Simulation summary

1. BaIn₂PaBr₈ (space group No. 10): r2SCAN+rVV10 hole mass (along c) 46 m_e
2. RbGaZrCl₆ (space group No. 163): r2SCAN+rVV10 hole mass (in the ab plane) 10 m_e
3. C₁₆H₁₂F₃NO₄ (space group No. 2): r2SCAN+rVV10 hole mass (at 3° from the normal to the ab plane) 2.5 m_e, hole mass (at 14° from a) 4.3 m_e, hole mass (at 17° from the normal to the ac plane) 15 m_e
4. LiBaB9O15 (space group R3c): r²SCAN hole mass (in the ab plane) 31 m_e, hole mass (along c) 17 m_e
5. Au(O2)Cl (space group C2/c): r2SCAN+rVV10 hole mass (at 8° from the normal to the bc plane) 0.32 m_e, hole mass (at 8° from c) 0.71 m_e, hole mass (along b) 1.2 m_e
6. Na₃RuBr₇ (space group No. 8): r2SCAN+rVV10 hole mass (along a) 2.5 m_e, hole mass (along b) 4.4 m_e
7. C₂₈H₂₆Mn₂N₄O₁₀ (space group No. 2): r2SCAN+rVV10 hole mass (at 19° from [1−11]) 17 m_e
8. Li₂Mg[B₆O₇(OH)₆]₂·2H₂O (space group No. 2): r2SCAN+rVV10 hole mass (at 10° from b) 16 m_e, hole mass (at 22° from [101]) 36 m_e, hole mass (at 14° from [10−1]) 48 m_e
9. Sr₂GaRuO₆ (space group No. 12): r²SCAN hole mass (at 5° from the normal to the bc plane) 1.7 m_e, hole mass (along b) 3.2 m_e, hole mass (at 5° from c) 3.3 m_e
10. SrSO3 (space group Pnma): r²SCAN hole mass (along c) 2.2 m_e, hole mass (along b) 4.1 m_e, hole mass (along a) 8.9 m_e
11. CaLaB₅O₁₀ (space group No. 14): r²SCAN hole mass (at 15° from a) 9.8 m_e, hole mass (along b) 25 m_e, hole mass (at 15° from the normal to the ab plane) 30 m_e
12. Ba₂ThMoO₆ (space group No. 87): r2SCAN+U hole mass (in the ab plane) 8.3 m_e, hole mass (along c) 9.6 m_e